DD-RSH-CAM gives C on the O site in o'-P₂O₅ [Pnma] (8d: 0.13, 0.0, 0.29) a (-2/-1) level relative to the valence band maximum of 6.92 eV and a (-2/-1) level's depth below the conduction band minimum of 3.30 eV.
r2SCAN with HSE06 band edges predicts that S on N's site in BeCN2 [I-4m2] has a (-1/+1) level relative to the valence band maximum of 2.21 eV, a (-1/+1) level's depth below the conduction band minimum of 2.79 eV, a (-2/-1) level relative to the valence band maximum of 4.35 eV and a (-2/-1) level's depth below the conduction band minimum of 0.66 eV.
r²SCAN predicts that the (10-11) surface plane of Ir₆Sn₅B₂ [P-62m] (half a plane of Sn termination above Ir) has an electron work function of 4.7 eV.
r2SCAN with HSE06 band edges predicts that Li on Mg's site in Mg2NbN3 [C2/c] has a (-1/0) level relative to the valence band maximum of 0.02 eV and a (-1/0) level's depth below the conduction band minimum of 2.29 eV.